Computed values

* Ga adatom on bare GaAs(110): DFT (PBEsol) (remark: the same calculation in r2SCAN+rVV10 missed its lab check on metal adatoms) adsorption energy from the free atom (negative if bound) -2.188 eV